Computed values

Formula & Space group & System & Theory & Remark & Result \\
\hline
CaF2-type cobalt disilicide & - & vacancy-mediated Au diffusion on the Co sublattice, path: the lowest for long-range travel & PBEsol & not checked against measurements & activation energy for migration 2.38 eV; volume of migration, defined as +∂E$_{m}$/∂p 4.3 Å3; dE_m/dε for in-plane biaxial strain, (001) plane (ε > 0 in tension, min. over orientations) -84 meV/%; dE_m/dε for in-plane biaxial strain, (001) plane (ε > 0 in tension, max. over orientations) 33 meV/%; min. dE_m/dε over orientations (uniaxial stress ∥ [100], tensile ε > 0) -59 meV/%; upper limit over orientations of the slope of hopping barrier versus tensile strain, uniaxial loading along [100] 14 meV/% \\
vacancy on an inner site of N in free-standing monolayer MoSi2N4 & - & - & HSE06 & - & ground-state charge for electron chemical potential at midgap 0.00 e; highest thermodynamically stable charge state 1 e; most negative thermodynamically stable charge -1 e \\
amorphous Si$_{3}$N$_{4}$ with 4.3×10¹⁴ cm⁻² NH$_{2}$ and 4.3×10¹⁴ cm⁻² NH & - & reaction [C6H5S]* + Ru(tmm)(CO)3 → [C6H5S]Ru(tmm)(CO)2* + CO (Ru(tmm)(CO)3 = tricarbonyl(trimethylenemethane)ruthenium) at a full inhibitor layer of benzenethiol (bound by PhSH + NH2* → C6H5S* + NH3; 3.4 per nm²), less one molecule per cell,, at a gas pressure of 10 Pa, in a 1.16 nm² simulation cell & transition-state theory on ωB97M-V//r2SCAN+rVV10 & not checked against measurements; its edge-sharing tetrahedra may be unusually reactive; no saddle was found; one patch of a glass that a learned potential made; the products lie above the transition state; the slab has a lower form; with estimated vibrations & lg of the reactive collision probability at the surface at 250 °C -16.4 \\
LaRh & Cmcm & axes a < c < b & r2SCAN + Boltzmann transport with electron-phonon scattering & this method missed its lab check & phonon-limited electrical resistivity along a at 295 K 31.3 uOhm cm; electron-phonon resistivity at 295 K along [010] 46.2 uOhm cm; ρ$_{ph}$ along the c axis at 295 K 19.4 uOhm cm; phonon-limited resistivity 3/Tr(σ) at 295 K 28.5 uOhm cm; phonon-limited electron mean free path at 295 K, calculated as ρλ divided by the phonon-limited resistivity 9.70 nm \\
Ge (Fd-3m) with P on 0.463% of the Ge sites (2.0×10²⁰ cm⁻³) & - & periodic array of neutral dopants, at the undoped r2SCAN lattice, no spin-orbit coupling, conduction band edge taken at L & LAK on r2SCAN geometries & the same calculation in HSE06 missed its lab check & calculated bandgap shift of the undoped host with the same number of added electrons and a uniform compensating background -0.003 eV \\
palladium silicide & P$\bar{6}$2m & Si lattice sites left vacant at random, Si-site fraction 10%, overall site fraction 3.2/100 & LDA on PBEsol geometries & many defects may have changed form on relaxing & g(E$_{F}$), electronic density of states per atom at the Fermi level 0.31 states/(eV atom) \\
VSi2 & P6222 & H trapped at a vacancy of Si & RPBE on rescaled r2SCAN geometries & not checked against measurements & log10 of the vacancy concentration per host atom required to trap 50% of the H at 100 °C -13.9; log10 of the vacancy concentration per host atom required to trap 50% of the H at 400 °C -8.0; log10 of the vacancy concentration per host atom required to trap 50% of the H at 800 °C -5.3 \\
the aqueous cleavage of the Ge-H bond of Ge(SiH3)2(OH)-H (a cluster model of SiGe) by HF & - & 3 further explicit waters, etchant at 1 mol/L, associative path & LC-ωPBE-D3(BJ)/SMD//B3LYP-D4 & this method missed its lab check; the change with temperature is unreliable; ωB97M-V's barriers for Ge and SiGe are far above those from measured etch rates & log10 of the reaction rate per bond in 1/s from the Eyring equation at 80 °C with 1 M etchant -7.6 \\
O vacancy in the vicinity of the a-In$_{3}$GaZn$_{2}$O$_{8}$/a-Al$_{2}$O$_{3}$ interface & - & d = 5.2 Å from interface 2 into a-In$_{3}$GaZn$_{2}$O$_{8}$, first shell 2 In / 2 Zn & HSE06 & one site in one model; a lower structure may be missing; this method missed its lab check & effective electron correlation energy, U_eff, of the defect in charge state +1 -1.09 eV \\
AlN & - & substitutional bismuth impurity at the aluminum site & HSE06 & - & luminescence band width at room temperature for capture of an electron by the defect with charge +1 0.60 eV \\
clean ruthenium (0001) surface & - & reaction Ru(chd)(CO)3 → C9H7O3Ru* + H* (by C-H scission; Ru(chd)(CO)3 = tricarbonyl(1,3-cyclohexadiene)ruthenium) at a full inhibitor layer of acetic acid (bound by AcOH → C2H3O2* + ½ H2; 7.6 per nm²), less one molecule per cell,, at a gas pressure of 10 Pa, in a 1.57 nm² simulation cell & transition-state theory on rev-vdW-DF2//r2SCAN+rVV10 & not checked against measurements; a product has no bond to the surface, and might desorb; with estimated vibrations & log10 of the reverse rate constant in s⁻¹ at 250 °C 2.2 \\
amorphous In2O3 & - & O atom (neighbours In at 2.10 Å (which has 5 O), In at 2.25 Å (6 O), In at 2.25 Å (6 O), In at 2.30 Å (6 O)), defect-free, quenched sample 1, 1 eV broadening, energy scale calibrated to ZnO's measured peak & LAK with a full core hole on r2SCAN geometries & not checked against measurements; a learned potential made the glass & O K-edge absorption intensity at the top of peak 1 of 2 (as a cross section) 1.04 Mb; O K-edge XAS intensity at the top of peak 2 of 2 (as a cross section) 0.85 Mb \\